DFT results

compound; symmetry; system; method; remark; result
silicon (100) surface in the 2×1 reconstruction with one chlorine atom bonded to each dimer atom; -; "F atom (bonded to Si of the surface; F-surface Si 1.60 Å) of reacted F2 (split into 2 × F (on Si)), coverage = 0.85/nm2"; HSE06 ΔSCF on r2SCAN+rVV10 geometries; "not checked against measurements; other products may be lower"; F 1s binding energy minus that of F bonded to F in gaseous F2 -5.72 eV
bare (001) surface of C54-TiSi2; -; "F atom (bonded to B, and to Ti of the surface; one of 2 alike) of intact adsorbed BF3, coverage = 0.64/nm2"; PBEsol ΔSCF on r2SCAN+rVV10 geometries; "not checked against measurements; the thin slab distorts; the surface is metastable, as it has a lower form"; F 1s BE shift (after adding the work function of the surface without adsorbates, reference: F attached to B in BF3 vapor) -4.77 eV
surface-hydroxylated (0001) α-Al2O3 (areal density of bridging OH = 15.3 nm⁻²); -; "F atom (bonded to C; one of 3 alike) of intact adsorbed CF3COOH, coverage = 0.73/nm2"; PBEsol ΔSCF on r2SCAN+rVV10 geometries; "not checked against measurements; partly dissociated, with a bond stretched by over 18%"; F 1s BE shift (reference: F attached to C in CF3COOH vapor) -1.94 eV
zincite (ZnO); -; complex formed by a substitutional F impurity at the O site and a substitutional S impurity at the O site, charge +1, atom: F with 4 Zn at 2.16 to 2.17 Å, part of the defect; PBEsol ΔSCF on r2SCAN geometries; such values missed their lab check, which had only other elements; F 1s core-level shift with respect to F_O in the +1 charge state -0.02 eV
bare monoclinic-phase HfO2 (-111) substrate; -; F atom (bonded to Hf of the surface) of reacted SiF4 (split into F3Si (on Hf and O) and F (on Hf)), coverage = 0.76/nm2; r2SCAN ΔSCF on r2SCAN+rVV10 geometries; "not checked against measurements; other products may be lower"; "F 1s BE shift (reference: F attached to Si in SiF4 vapor) -5.30 eV; F 1s initial-state shift vs. Si-bound F in SiF4(g) -2.38 eV; final-state term of ΔBE(F 1s) vs. gas-phase SiF4 (reference F bonded to Si) -2.92 eV"
bare cubic TaN(100), distorted; -; "F atom (in C4F6; bonded to C; F-C 1.29 Å; one of 2 alike) of reacted octafluorocyclobutane (split into C4F6 (on Ta) and 2 × F (on Ta)), coverage 0.65 per nm²"; RPBE ΔSCF on r2SCAN+rVV10 geometries; "not checked against measurements; the thin slab distorts; the surface is metastable, as it has a lower form; the slab is probably too thin, so it may be 0.4 eV off; other products may be lower"; F 1s BE shift (after adding the work function of the surface without adsorbates, reference: F attached to C in C4F8 vapor) -2.31 eV
NiSi(010) (clean surface, Pnma indexing, b = shortest axis); -; "F atom (bonded to W, and to Si of the surface; F-W 2.13 Å, F-surface Si 1.83 Å) of intact adsorbed WF6, coverage = 0.89/nm2"; r2SCAN ΔSCF on r2SCAN+rVV10 geometries; "not checked against measurements; the thin slab distorts; the surface is metastable, as it has a lower form; partly dissociated, with a bond stretched by over 18%; at best metastable, as a reacted form is lower"; "F 1s BE shift (after adding the work function of the surface without adsorbates, reference: F attached to W in WF6 vapor) -3.62 eV; F 1s binding-energy shift excluding final-state relaxation, relative to F bound to W in gaseous WF6 and aligned to the vacuum level by adding the adsorbate-free work function -0.67 eV; electronic relaxation part of the work-function-corrected fluorine 1s XPS shift vs. F attached to W in WF6 vapour (Φ of the adsorbate-free surface added) -2.95 eV"
β-Si3N4(0001) with 6.0 NH2 and 6.0 NH per nm²; -; "F atom (in F4H3MoN2; bonded to Mo; accepting 2 H bonds from N; one of 3 alike) of the adsorbed product of the step N-MoF5* + N2H4 → N-MoF4(NHNH2)* + HF (earlier: MoF6 binds at N-H and loses F as HF), coverage 0.67 per nm²"; HSE06 ΔSCF on r2SCAN+rVV10 geometries; "not checked against measurements; the product may have lower forms"; F 1s BE shift (reference: F attached to Mo in MoF6 vapor) -5.94 eV
α-quartz SiO2; P3221; F on O's site, charge -1, atom: F with 1 Si at 1.72 Å, part of the defect; r2SCAN ΔSCF; such values missed their lab check, which had only other elements; "F 1s core-level shift with respect to F_O in the +1 charge state -7.15 eV; initial-state component of the F 1s XPS chemical shift, referenced to fluorine substituting for oxygen in the +1 charge state -6.75 eV; final-state relaxation contribution to the F 1s BE shift (reference: F on the O sublattice at charge +1) -0.40 eV"
cassiterite (SnO2); -; complex formed by a substitutional F impurity at the O site and an O monovacancy, charge +1, atom: F with 3 Sn at 2.07 to 2.27 Å, part of the defect; HSE06 ΔSCF on r2SCAN geometries; such values missed their lab check, which had only other elements; F 1s core-level shift with respect to F_O in the +1 charge state -0.67 eV
(2×2) phase of fcc-site O on Ir(111) at 1/4 ML coverage; -; "F atom (bonded to W, and to Ir of the surface; one of 2 alike) of intact adsorbed WF6, coverage = 0.98/nm2"; r2SCAN ΔSCF on r2SCAN+rVV10 geometries; "not checked against measurements; partly dissociated, with a bond stretched by over 18%; a bond of the surface opens"; "F 1s BE shift (after adding the work function of the surface without adsorbates, reference: F attached to W in WF6 vapor) -4.57 eV; F 1s binding-energy shift excluding final-state relaxation, relative to F bound to W in gaseous WF6 and aligned to the vacuum level by adding the adsorbate-free work function -1.73 eV; electronic relaxation part of the work-function-corrected fluorine 1s XPS shift vs. F attached to W in WF6 vapour (Φ of the adsorbate-free surface added) -2.84 eV"
bare Mo(110); -; F atom (bonded to W) of intact adsorbed WF6, coverage 0.89 per nm²; r2SCAN ΔSCF on r2SCAN+rVV10 geometries; "not checked against measurements; partly dissociated, with a bond stretched by over 18%; at best metastable, as a reacted form is lower"; "F 1s BE shift (after adding the work function of the surface without adsorbates, reference: F attached to W in WF6 vapor) -5.36 eV; F 1s binding-energy shift excluding final-state relaxation, relative to F bound to W in gaseous WF6 and aligned to the vacuum level by adding the adsorbate-free work function -2.70 eV; electronic relaxation part of the work-function-corrected fluorine 1s XPS shift vs. F attached to W in WF6 vapour (Φ of the adsorbate-free surface added) -2.66 eV"
bare CoSi2(111), ending in a Si-Co-Si trilayer; -; "F atom (in CF2; bonded to C; one of 2 alike) of reacted CF3 (split into CF2 (on Co and Si) and F (on Si)), coverage 0.91 per nm²"; RPBE ΔSCF on r2SCAN+rVV10 geometries; "not checked against measurements; other products may be lower"; F 1s BE shift (after adding the work function of the surface without adsorbates, reference: F attached to H in HF vapor) -3.66 eV
bare Rh(111); -; "F atom (in F5Mo; bonded to Mo) of the adsorbed product of the step MoF6 → MoF5* + F*, coverage 1.01 per nm²"; r2SCAN ΔSCF on r2SCAN+rVV10 geometries; "not checked against measurements; the product may have lower forms"; "F 1s BE shift (after adding the work function of the surface without adsorbates, reference: F attached to Mo in MoF6 vapor) -4.14 eV; F 1s binding-energy shift excluding final-state relaxation, relative to F bound to Mo in gaseous MoF6 and aligned to the vacuum level by adding the adsorbate-free work function -1.49 eV; electronic relaxation part of the work-function-corrected fluorine 1s XPS shift vs. F attached to Mo in MoF6 vapour (Φ of the adsorbate-free surface added) -2.65 eV"
bare TiN(100); -; "F atom (bonded to C, and to Ti of the surface; one of 2 alike) of intact adsorbed hexafluorobutadiene, coverage 0.86 per nm²"; RPBE ΔSCF on r2SCAN+rVV10 geometries; "not checked against measurements; partly dissociated, with a bond stretched by over 18%; at best metastable, as a reacted form is lower"; F 1s CLS w.r.t. C-bound F in C4F6(g) (heavy-neighbour distance 1.31 Å, adsorbate-free surface WF added) -6.61 eV
clean (100) surface of MgO; -; "F atom (bonded to W, and to Mg of the surface; one of 4 alike) of intact adsorbed WF6, coverage = 0.71/nm2"; HSE06 ΔSCF on r2SCAN+rVV10 geometries; "not checked against measurements; a bond of the surface opens; less sure, as electrons probably drifted into a level that the hole pulls down"; F 1s BE shift (reference: F attached to W in WF6 vapor) -2.93 eV
bare Ru(0001) surface; -; "F atom (bonded to C, and to Ru of the surface; F-C 1.48 Å, F-surface Ru 2.24 Å) of intact adsorbed hexafluorobutadiene, coverage = 0.99/nm2"; r2SCAN ΔSCF on r2SCAN+rVV10 geometries; not checked against measurements; "F 1s CLS w.r.t. C-bound F in C4F6(g) (heavy-neighbour distance 1.31 Å, adsorbate-free surface WF added) -4.53 eV; initial-state part of the F 1s shift (relative to F bonded to C in gaseous C4F6, 1.31 Å from its heavy neighbour, after adding the adsorbate-free surface's work function) -1.05 eV; final-state (screening) part of the F 1s shift (relative to F bonded to C in gaseous C4F6, 1.31 Å from its heavy neighbour, after adding the adsorbate-free surface's work function) -3.48 eV"
wurtzite GaN; P63mc; complex formed by a substitutional As impurity at the N site and interstitial F, charge -1, atom: F with 3 Ga at 1.87 to 2.00 Å and 4 N at 2.27 to 2.40 Å, part of the defect; PBEsol ΔSCF on r2SCAN geometries; such values missed their lab check, which had only other elements; F 1s core-level shift with respect to F_N in the +2 charge state -2.96 eV
bare Co(0001) surface; -; "F atom (bonded to C; one of 6 alike) of intact adsorbed hexafluorobutadiene, coverage = 1.19/nm2"; RPBE ΔSCF on r2SCAN+rVV10 geometries; not checked against measurements; F 1s CLS w.r.t. C-bound F in C4F6(g) (heavy-neighbour distance 1.35 Å, adsorbate-free surface WF added) -2.70 eV
4H-SiC; -; complex formed by a substitutional F impurity at the C site and interstitial F, 4H polytype, charge +2, on the C site with 4 Si at 1.89 Å, atom: F with 2 Si at 1.76 to 1.80 Å and 1 F at 2.03 Å, part of the defect; HSE06 ΔSCF on r2SCAN geometries; such values missed their lab check, which had only other elements; F 1s core-level shift with respect to F_C in the +1 charge state 0.56 eV
clean (110) surface of RuAl; -; F atom (bonded to Al and 2 Ru of the surface) of reacted SF4 (split into FS (on Ru), F (on Al) and 2 × F (on Al and Ru)), coverage = 1.00/nm2; RPBE ΔSCF on r2SCAN+rVV10 geometries; "not checked against measurements; other products may be lower"; F 1s binding energy plus the adsorbate-free surface's work function, minus the mean 1s binding energy of the inequivalent F atoms bonded to S in gaseous SF4 -4.95 eV
bare NiAl(110); -; "F atom (bonded to C; one of 2 alike) of intact adsorbed CF2, coverage 1.08 per nm²"; RPBE ΔSCF on r2SCAN+rVV10 geometries; "not checked against measurements; at best metastable, as a reacted form is lower"; F 1s BE shift (after adding the work function of the surface without adsorbates, reference: F attached to C in CF2 vapor) -3.97 eV
β-Ga2O3; C2/m; complex formed by a substitutional Al impurity at the Ga site and a substitutional F impurity at the O site, charge +1, on the Ga site with 6 O at 1.94 to 2.07 Å and the O site with 3 Ga at 1.84 to 1.94 Å, atom: F with 2 Ga at 1.95 to 2.25 Å and 1 Al at 2.02 Å, part of the defect; PBEsol ΔSCF on r2SCAN geometries; such values missed their lab check, which had only other elements; F 1s core-level shift with respect to F_O in the +1 charge state 0.25 eV
cubic In2O3; -; complex formed by a substitutional F impurity at the O site and a substitutional Si impurity at the In site, charge +2, on the In site with 6 O at 2.13 to 2.23 Å, atom: F with 3 In at 2.16 to 2.23 Å, 4 O at 2.64 to 2.79 Å and 1 Si at 2.80 Å, part of the defect; PBEsol ΔSCF on r2SCAN geometries; such values missed their lab check, which had only other elements; F 1s core-level shift with respect to F_O in the +1 charge state 0.09 eV
ordered Hf0.5Zr0.5O2; Pc; complex formed by a substitutional Al impurity at the Zr site and a substitutional F impurity at the O site, polar orthorhombic phase, Hf and Zr in alternate (001) planes, charge 0, on the O site with 2 Zr at 2.04 to 2.16 Å and 1 Hf at 2.13 Å, atom: F with 1 Al at 1.98 Å, 1 Hf at 2.39 Å, 1 Zr at 2.44 Å and 1 O at 2.54 Å, part of the defect; HSE06 ΔSCF on r2SCAN geometries; such values missed their lab check, which had only other elements; F 1s core-level shift with respect to F_O in the +1 charge state -0.81 eV
bare Al(111) surface; -; "F atom (in F5Mo; bonded to Mo, and to Al of the surface; one of 4 alike) of the adsorbed product of the step MoF6 → MoF5* + F*, coverage = 0.91/nm2"; r2SCAN ΔSCF on r2SCAN+rVV10 geometries; "not checked against measurements; the product may have lower forms"; "F 1s BE shift (after adding the work function of the surface without adsorbates, reference: F attached to Mo in MoF6 vapor) -3.69 eV; F 1s binding-energy shift excluding final-state relaxation, relative to F bound to Mo in gaseous MoF6 and aligned to the vacuum level by adding the adsorbate-free work function -1.57 eV; electronic relaxation part of the work-function-corrected fluorine 1s XPS shift vs. F attached to Mo in MoF6 vapour (Φ of the adsorbate-free surface added) -2.12 eV"
monoclinic ZrO2; P21/c; complex formed by a substitutional F impurity at the O site and an O monovacancy, charge +1, on the O site with 4 Zr at 2.15 to 2.27 Å and the O site with 3 Zr at 2.05 to 2.16 Å, atom: F with 3 Zr at 2.17 to 2.30 Å and 6 O at 2.50 to 2.80 Å, part of the defect; PBEsol ΔSCF on r2SCAN geometries; such values missed their lab check, which had only other elements; F 1s core-level shift with respect to F_O in the +1 charge state -0.08 eV
CaF2; Fm-3m; interstitial H next to interstitial H, charge 0, atom: F with 4 Ca at 2.33 to 2.39 Å, 2.0 Å from the defect; PBEsol ΔSCF on r2SCAN geometries; such values missed their lab check, which had only other elements; F 1s binding energy shift with respect to the pristine bulk -0.02 eV